Computed values

| crystal | space group | system | theory | remark | result |
|---|---|---|---|---|---|
| CGe4Si7 | Cm | Ga substituting for Ge (next to 2 Ge and 2 Si), 12.5% Ga | DFT (PBEsol) | - | density of states within about 0.4 eV of the Fermi level 0.138 states/eV per atom |
| AlCu | R-3m | Cd substituting for Al, 1 in 16 | DFT (PBEsol) | - | density of states within about 0.4 eV of the Fermi level 0.309 states/eV per atom |
| Pt3Au | #221 | - | PW91 | - | density of states within about 0.4 eV of the Fermi level 1.084 states/eV per atom; energy of mixing from Pt and Au in the Fm-3m structure 75.06 meV/atom |
| MnP-type PtSi | - | Sn_{Si}, doped with 12.5% tin | DFT (PBEsol) | - | density of states within about 0.4 eV of the Fermi level 0.246 states/eV per atom |
| Y2Al3SnSi | #8 | In_{Sn}, 1/4 substitution | r2SCAN meta-GGA | - | density of states within about 0.4 eV of the Fermi level 0.307 states/eV per atom |
| HfRu2IrO8 | Immm | N substituting for O (next to 1 Hf and 2 Ru), 1 in 16 | DFT (PBEsol) | - | density of states within about 0.4 eV of the Fermi level 0.549 states/eV per atom |
| HfTiVN3 | P3m1 | neutral Ti vacancy, 24-atom cell | DFT-LDA | - | density of states within about 0.4 eV of the Fermi level 0.415 states/eV per atom |
| HfTi2NbN4 | #156 | Mo_{Ti} (site 1 of 2), 1/8 substitution | DFT (PBE) | - | density of states within about 0.4 eV of the Fermi level 0.422 states/eV per atom |
| RuCuAl4 | #123 | V_{Ru}^{0}, 24 atoms per supercell | vdW-DF | - | density of states within about 0.4 eV of the Fermi level 0.409 states/eV per atom |
| B2 NiAl | Pm-3m | Pb substituting for Al, 1 in 16 | DFT (PBEsol) | - | density of states within about 0.4 eV of the Fermi level 0.420 states/eV per atom |
| NbSTe | P-6m2 | N substituting for S, 1 in 8 | PBE+D3(BJ) | doubtful | density of states within about 0.4 eV of the Fermi level 0.824 states/eV per atom |
| HfWN2 | #187 | - | r2SCAN meta-GGA | - | density of states within about 0.4 eV of the Fermi level 0.242 states/eV per atom |
| Be2YNbSi2 | #164 | Si_{Nb}^{0}, +2% biaxial epitaxial strain on (0001) (ordered-phase indexing), 24-atom simulation cell | DFT (PBE) | - | density of states within about 0.4 eV of the Fermi level 0.317 states/eV per atom |
| ordered W0.5Mo0.5N | #156 | - | r2SCAN meta-GGA | - | density of states within about 0.4 eV of the Fermi level 0.376 states/eV per atom |
| HgReO3 | #221 | Ga_{Re}, 1/8 substitution | r²SCAN+D3(BJ)+SOC | - | density of states within about 0.4 eV of the Fermi level 0.468 states/eV per atom |
| monoclinic Nb6C5 | - | - | DFT (PBE) | - | density of states within about 0.4 eV of the Fermi level 0.336 states/eV per atom |
| pyrite-type PtSb2 | - | - | DFT-LDA | - | density of states within about 0.4 eV of the Fermi level 0.210 states/eV per atom |
| TiN | #194 | V_{Ti}^{0}, 36 atoms per supercell | DFT (PBE) | - | density of states within about 0.4 eV of the Fermi level 0.355 states/eV per atom |
| ordered Sn0.25Si0.75 | #5 | - | r2SCAN meta-GGA | - | density of states within about 0.4 eV of the Fermi level 0.144 states/eV per atom |
| AuLiZn2 | #225 | Au_{Zn}^{0}, 32 atoms per supercell | DFT (PBE) | - | density of states within about 0.4 eV of the Fermi level 0.263 states/eV per atom |
| Si2C | #227 | - | r2SCAN meta-GGA | doubtful | density of states within about 0.4 eV of the Fermi level 0.275 states/eV per atom |
| Co3PtGeSi3 | #146 | Ga_{Co}, doped with 16.7% gallium | DFT (PBE) | - | density of states within about 0.4 eV of the Fermi level 0.489 states/eV per atom |
| TiNbO4 | #22 | - | DFT (PBE) | doubtful | density of states within about 0.4 eV of the Fermi level 0.492 states/eV per atom; spin polarisation near the Fermi level 46.56 % |
| CoSn2 | #140 | - | DFT (PBEsol) | - | density of states within about 0.4 eV of the Fermi level 0.538 states/eV per atom |
| ZrNb2 | #227 | Zr_{Nb}^{0}, 24 atoms per supercell | DFT (PBEsol) | - | density of states within about 0.4 eV of the Fermi level 1.546 states/eV per atom |
| Si11PC4 | Imm2 | - | DFT-LDA | - | density of states within about 0.4 eV of the Fermi level 0.157 states/eV per atom |
| LuFe2 | #227 | Zn_{Fe}, 1/16 substitution | DFT (PBEsol) | - | density of states within about 0.4 eV of the Fermi level 0.951 states/eV per atom; spin polarisation near the Fermi level -13.01 %; largest spin moment on one atom 1.749 μB |
| MnFeNi | P3m1 | neutral Fe vacancy, 27-atom cell | DFT (PBEsol) | - | density of states within about 0.4 eV of the Fermi level 1.467 states/eV per atom; spin polarisation near the Fermi level 0.59 %; largest spin moment on one atom 0.462 μB |
| orthorhombic RuB2 | - | Pd_{Ru}, 1/16 substitution | r2SCAN meta-GGA | - | density of states within about 0.4 eV of the Fermi level 0.264 states/eV per atom |
| Hf2Ti3CN4 | R-3m | B substituting for N (next to 3 Hf and 3 Ti), 25% B | r²SCAN+D3(BJ) | - | density of states within about 0.4 eV of the Fermi level 0.340 states/eV per atom |
| ordered Zr0.5Ti0.5S1.5Se0.5 | #156 | - | r²SCAN+D3(BJ) | doubtful: the average over energy may be far from the value at the Fermi level itself, and can even change the other way | density of states within about 0.4 eV of the Fermi level 0.196 states/eV per atom |
| LaMg4Si3 | #123 | Sb_{Si} (8-fold site), 1/12 substitution | DFT (PBEsol) | - | density of states within about 0.4 eV of the Fermi level 0.338 states/eV per atom |